Calculated properties

crystal & system & functional & remark & result \\
\hline
hydroxylated monoclinic HfO2(-111), with 2.3 terminal OH, 2.3 bridging OH and 2.3 H2O per nm² & Sn atom (in C6H18N3Sn; bonded to 3 N, and to 3 O of the surface) of the adsorbed product of the step O-H* + Sn(NMe2)4 → O-Sn(NMe2)3* + HNMe2, coverage 0.76 per nm² & HSE06 ΔSCF on r²SCAN+rVV10 geometries & its lab check passed, but had no case like this; its calibration, in a metal, may not carry over; the product may have lower forms & Sn 3d5/2 core ionization energy (relative to the vacuum level of the surface with no adsorbate, calibrated using one experimental peak) 491.21 eV \\
gaseous ReMe4 & name: tetramethylrhenium & G0W0@ωB97X-D3(BJ)//ωB97X-D3(BJ) & not checked against measurements & binding energy of occupied level 7, counted from the highest, with levels of like energy grouped 11.4 eV; binding energy of occupied level 8, counted from the highest, with levels of like energy grouped 13.5 eV; binding energy of occupied level 9, counted from the highest, with levels of like energy grouped 14.0 eV; binding energy of occupied level 10, counted from the highest, with levels of like energy grouped 21.6 eV \\
diamond cubic Si & defect pair of a gold substitutional and chromium at an interstitial site, charge 0, spin 3/2, about C3v symmetry, nucleus: Si with 3 Si at 2.35 to 2.36 Å, 1 Au at 2.50 Å and 1 Cr at 2.69 Å, 2.69 Å from the atom with the most spin, mean of 3 alike & PBEsol on HSE06 geometries & may be spin-contaminated; sensitive to the k-mesh & ∫(ρ↑ − ρ↓) dV over the atom's Voronoi cell -0.037 electrons \\
amorphous mixed oxide of indium, gallium and zinc in the atomic proportions 1:2:1 & O atom (neighbours Ga at 1.85 Å (which has 4 O), Ga at 1.95 Å (4 O), Ga at 1.97 Å (4 O); 2.09 Å from the defect) at an O vacancy (charge +2; the missing O was bonded to 2 Ga and 1 Zn; nearest metals Ga at 1.9 Å, Zn at 2.3 Å, Ga at 2.6 Å, Zn at 3.2 Å and Zn at 3.2 Å), 1 eV broadening, energy scale calibrated to ZnO's measured peak & r²SCAN with a full core hole & not checked against measurements; a learned potential made the glass & maximum cross-section σ$_{max}$ of the 1st of 3 O K-edge absorption peaks 1.22 Mb; σ$_{abs}$ at O K-edge peak 2 of 3 0.84 Mb; O K-edge NEXAFS cross section at the 3rd of 3 maxima 0.59 Mb \\
amorphous In-Ga oxide (In:Ga = 3:1) & O atom (of those within 4 Å) whose 1s level changes most at an O vacancy holding two H (charge 0) & LAK ΔSCF on r²SCAN geometries & not checked against measurements; a learned potential made the glass & ΔE$_{B}$(O 1s) relative to the O average in the defect-free film (mean of 8 sites) -0.25 eV; ΔBE(O 1s) relative to the O mean in the defect-free film (min of 8 sites) -0.58 eV; shift in O 1s core-electron binding energy (ΔCEBE) from the O average of the film without defects, maximum of 8 sites 0.25 eV; 1σ spread of the O 1s core-level binding-energy shift over 8 sites 0.28 eV \\
zinc-blende GeSi & tantalum atom occupying a germanium lattice site, ordered model, charge -1, 2 unpaired electrons & r²SCAN + T-matrix & not checked against measurements; leaves out scattering by the defect's spin or reorientation; the real, disordered material conducts heat much less well & lowest phonon scattering resonance frequency (sharp or broad) from phase-shift analysis 2.2 THz \\
amorphous mixed oxide of indium, gallium and zinc in the atomic proportions 10:1:1 & O atom (bonded to 4 In; 1.88 Å from the defect) at an O vacancy with one H 3.1 Å away (charge -1; as H on metal; the missing O was bonded to 4 In; the metals nearest to the vacant site are In at 1.7 Å, In at 1.9 Å, In at 2.2 Å, In at 3.1 Å and In at 3.7 Å) & r²SCAN & such values missed their lab check; a learned potential made the glass; it may ionize in a larger cell; metals trap two of the electrons, and in HSE06 such forms are almost never as stable as charge +1 & ¹⁷O C_Q 2.48 MHz; asymmetry parameter of the nuclear quadrupole interaction 0.53 \\
zircon-type HfSiO$_{4}$ & manganese atom occupying a hafnium lattice site, net spin 4 μB at charge -1 and 5 μB at charge -2 & HSE & such values missed their lab check & reorganisation energy λ for q = -1, starting at the q = -2 equilibrium geometry 1.22 eV; S$_{HR}$ in charge state -1, from the geometry of charge state -2 30; ħω_eff, charge state q = -1, along the -1/-2 configuration coordinate 33 meV; reorganisation energy λ for q = -2, starting at the q = -1 equilibrium geometry 1.41 eV; S$_{HR}$ in charge state -2, from the geometry of charge state -1 38; ħω_eff, charge state q = -2, along the -1/-2 configuration coordinate 32 meV \\